According to DD-PBE0 on HSE06 geometries, substitutional Sn on the Si site next to substitutional Sn on the Si site (Sn<sub>Si</sub>–Sn<sub>Si</sub>) in α-quartz silicon(IV) oxide (P3<sub>2</sub>21) (charge -1, spin 1/2, about C1 symmetry, nucleus: O with 1 Si at 1.59 Å and 1 Sn at 1.95 Å, 3.35 Å from the atom with the most spin) (remark: a lower, rearranged state exists) has a ¹⁷O Fermi contact term of -18.6 MHz, an anisotropic ¹⁷O hyperfine coupling constant b (A∥ = a + 2b) of -4.04 MHz, an oxygen-17 quadrupole coupling constant (QCC) of -5.07 MHz and a site spin magnetisation (Voronoi-cell integration) of 0.024 electrons.

At the r2SCAN+rVV10 level, the reaction H2O(g) → OH* + H* (dissociative adsorption) at two neighbouring top atoms (bare C and bare C) on otherwise H-terminated diamond (111) surface (0.88 nm² cell) (remark: not checked against measurements; a structure isn't fully relaxed; its electronic state is in doubt) shows a ΔE<sub>ads</sub> before reaction (negative if bound) of -0.34 eV and a reaction energy ΔE, separated reactants → product of -3.28 eV.

According to HSE06-D3(BJ)//r2SCAN+rVV10, the etch reaction MnCl2(s) + HI(g) → MnClI(g) + HCl(g) of MnCl<sub>2</sub> (bulk) (R-3m) (remark: only r2SCAN+rVV10 has a lab check's verdict) has a ΔE<sub>overall</sub> per atom removed of 2.25 eV.

According to LAK on r2SCAN geometries, an O atom (bonded to 1 In and 2 Ga at 1.85 to 2.16 Å) in In-Ga-Zn oxide (amorphous, 1:4:1 metal atomic ratio) (defect-free, quenched sample 8) (remark: such values missed their lab check; a learned potential made the glass) has a ¹⁷O QCC (C_Q) of 5.06 MHz.

At the DD-RSH-CAM level, substitutional Pb on the Ga site (Pb<sub>Ga</sub>) in zinc-blende gallium(III) antimonide (F-43m) (remark: an unsure finite-size correction; a charge may not be stable; this method missed its lab check on levels) shows a ZPL (h⁺ capture at q = 0) of 0.85 eV.

According to r2SCAN+rVV10, a slab model of the orthorhombic Pca21 Hf<sub>0.5</sub>Zr<sub>0.5</sub>O<sub>2</sub> (001) surface (free-standing, 6 cation layers) (polar axis c, Hf and Zr in alternate planes, 1×2 cell, with 2 × (OH⁻ added on the positive face and H⁺ added on the negative face), doped with 2 La for Hf and 1 O vacancy per 53 Å² cell, dopants in the middle layers) (remark: not checked against measurements; sensitive to the arrangement of H; the k-mesh can miss a band edge) has an IE of the P⁻ face of 7.01 eV and an electron affinity of the negative polar surface of 2.93 eV.

According to r2SCAN+rVV10 on rev-vdW-DF2 geometries, an ordered monolayer of the amine C12H27N (R-NH2 → RNH2*, R = dodecyl) on bare CoSi2(111), ending in a Si-Co-Si trilayer (4.1 molecules per nm², 2 per cell) (remark: not checked against measurements) has a work function of the bare surface of 5.34 eV.

At the r2SCAN-D4/SMD//B3LYP-D4 with 12 explicit outer waters level, the aqueous half-reaction [TiCl<sub>3</sub>(OH)(H<sub>2</sub>O)<sub>2</sub>] + e⁻ ⇌ [TiCl<sub>3</sub>(OH)(H<sub>2</sub>O)<sub>2</sub>]⁻ (remark: the method's mean absolute error on like measurements is 0.30 V) shows a standard reduction potential E° versus the standard hydrogen electrode of -0.40 V.

At the G0W0 from r2SCAN + r2SCAN relaxation energies level, substitutional As on the Zn site (As<sub>Zn</sub>) in MgZn<sub>3</sub>Se<sub>4</sub> (P-43m) (an ordered alloy) (remark: the host's gap may be too narrow; not converged with the cell's size; not checked against measurements) shows a (+/0) level relative to the valence band maximum of 2.09 eV and a (0/-) level relative to the valence band maximum of 2.49 eV.

According to r2SCAN+rVV10, one Se atom on free-standing monolayer 1H-WSe2 with two Se vacancies, one in each face and as close as they can be (where it lands) has a highest harmonic vibrational frequency of the guest (sheet fixed) of 235 1/cm, a 2nd highest guest harmonic frequency in the rigid-sheet approximation of 202 1/cm and a harmonic vib. freq. of the guest (3rd highest, fixed host) of 198 1/cm.

At the optB88-vdW//rev-vdW-DF2 level, the step SiH<sub>3</sub>Cl* → SiH<sub>2</sub>Cl* + H* on EtCp-precovered CoSi(100) (Co/Si termination, 1.9 EtCp nm⁻²) (1.56 nm² cell) (remark: the same calculation in rev-vdW-DF2 missed its lab check on clean surfaces' barriers; the clean surface's value is doubtful; the clean surface's cell may differ in width) shows a transition-state energy relative to that on the clean surface, both referenced to the gas phase of -0.02 eV.

According to r2SCAN molecular dynamics, a PKA on the In sublattice of InP (indium monophosphide) (F-43m) (bonded to 4 P, 144-atom cell at 0 K, kicked along [0.34 0.92 -1], 49° from pointing at a bonded neighbour, on a line that passes 1.0 Å from the In atom 4.0 Å ahead) (remark: not checked against measurements; from the kinematics of one head-on collision with a free atom) has a minimum incident Xe ion energy to transfer the threshold displacement energy (any surviving defect) of 13.8 eV and a minimum incident electron energy to transfer the threshold displacement energy (any surviving defect) of 486 keV.

According to DD-PBE0, interstitial H in amorphous In-Sn oxide (In:Sn = 9:1) (153-atom sample no. 4, Fermi level at the conduction band minimum, against ½H2) (remark: a learned potential made the glass; not checked against measurements; includes a lasting rearrangement of the glass) has a minimum E<sub>form</sub> over sites (q = -1, hydroxyl next to 2 trapped electrons) of 0.59 eV.

At the harmonic transition-state theory on r2SCAN+rVV10//rev-vdW-DF2 level, the reaction Rh(EtCp)(chd)* → Rh(EtCp)* + chd* on Rh(111) precovered with 5.7 NH per nm² (1.57 nm² cell, chd: 1,3-cyclohexadiene) (remark: the same calculation in rev-vdW-DF2 missed its lab check on clean surfaces' barriers; the path may rise further; a lower path may have been missed; only an estimate, as no saddle converged; the slab's lower magnetic state isn't used; may be too fast, as any rise to the separated fragments isn't counted) shows a log₁₀ of the forward rate constant k<sub>f</sub> (s⁻¹) at 200 °C of -4.2, a log₁₀ of the forward rate constant k<sub>f</sub> (s⁻¹) at 300 °C of -1.2, a log₁₀ of the forward rate constant k<sub>f</sub> (s⁻¹) at 400 °C of 0.9 and a base-10 logarithm of the reaction probability per incident gas molecule at 300 °C, if not blocked by the layer of -8.7.

At the r2SCAN ΔSCF on r2SCAN+rVV10 geometries level, a W atom (in Cl5W; bonded to 5 Cl, and to O of the surface) of reacted WCl6 (split into Cl5W (on Hf and O) and Cl (on Hf)) on OH-terminated m-HfO<sub>2</sub>(-111) (terminal OH: 2.3 nm⁻², bridging OH: 2.3 nm⁻²) (coverage 0.76 per nm²) (remark: not checked against measurements; other products may be lower; less sure, as electrons probably drifted into a level that the hole pulls down; less sure for a transition metal in a compound) shows a tungsten 4f7/2 core-electron binding energy shift (ΔCEBE) from W bonded to 6 Cl in gaseous WCl<sub>6</sub> of -2.13 eV and a final-state contribution to the W 4f7/2 core-level shift relative to W bonded to 6 Cl in gas-phase WCl<sub>6</sub> of -1.31 eV.

According to ωB97M-V/SMD//B3LYP-D4 with 12 explicit outer waters plus a DLPNO-CCSD(T) correction found without them, the aqueous equilibrium [As(C6H4O2)(OH)4]⁻ ⇌ [AsO3(C6H5O2)]²⁻ + H2O + H⁺ (ligand, in any protonation state: catecholate) (remark: the same calculation in ωB97M-V/SMD missed its lab check; the method's mean absolute error on like measurements is 1.9 log units) has a pKa value at 25 °C of 3.9.